First-principles data

α-cristobalite SiO2(101) with 4.9 single silanols per nm², etch step (*NH)(*O)2SiF + HF(g) + HF(g) → (*O)2SiF2···*NH2 + HF(g) (HF adding across the Si-N back bond, with a second HF as the proton's relay; NH in place of one of the site's O neighbours), 1.63 nm² cell by rev-vdW-DF2//r2SCAN+rVV10 (remark: not checked against measurements) -> combined adsorption energy of the two reactant molecules before reaction (negative = exothermic) -0.99 eV, overall reaction energy, separated reactants to separated products -0.19 eV, energy of reaction at the most favorable site found, from isolated reactants to desorbed products -0.45 eV, reaction energy from the separated reactants to the adsorbed products, before desorption -0.76 eV
amorphous InGaZnO4 of low density (5.24 g/cm³), O vacancy holding one H (charge 0; as H on metal; the missing O was bonded to 1 Ga and 2 Zn; nearest metals Ga at 1.8 Å, Zn at 1.9 Å, Zn at 2.1 Å, Zn at 2.8 Å and Zn at 3.8 Å) by LAK on r2SCAN geometries (remark: not checked against measurements; a learned potential made the glass; it may ionize in a larger cell; this form is never the stable one in HSE06) -> rms EPR linewidth ΔB_rms (whole pattern, In, Ga and H hyperfine structure) 54.8 mT, root-mean-square width of the entire electron spin resonance spectrum arising from indium, gallium and hydrogen hyperfine interactions (neglecting the nucleus that broadens it most) 8.9 mT, normalized participation ratio of the spin density (~170-atom cell) 0.049